DFT results

At the DFT (r2SCAN) level, orthorhombic TaNbZn (Cmme, #67) shows a DOS at E$_F$ with SOC of 0.79 per eV per atom and a cohesive energy with SOC of 5.14 eV per atom.
According to DFT (r2SCAN), orthorhombic SrCaSnN (Cmcm, #63) has a DOS at E$_F$ with SOC of 0.16 per eV per atom.
According to DFT (r2SCAN), orthorhombic PdPtGe$_2$ (Pmc2$_1$, #26) has a DOS at E$_F$ with SOC of 0.26 per eV per atom.
At the DFT (r2SCAN) level, tetragonal Ac$_2$H$_5$ (I4$_1$/amd, #141) shows a DOS at E$_F$ with SOC of 0.13 per eV per atom.
At the DFT (r2SCAN) level, Rb2InAt6O18 (R-3) shows a DOS at E$_F$ with SOC of 0.33 per eV per atom.
According to DFT (r2SCAN), VPt3 (Pmmn) has a DOS at E$_F$ with SOC of 0.79 per eV per atom and a cohesive energy with SOC of 5.51 eV per atom.
At the DFT (r2SCAN) level, trigonal Hf$_2$N$_2$Te (P$\bar{3}$m1, #164) shows a DOS at E$_F$ with SOC of 0.09 per eV per atom.
At the DFT (r2SCAN) level, trigonal La$_2$Au$_6$Ga (P$\bar{3}$m1, #164) shows a DOS at E$_F$ with SOC of 0.41 per eV per atom.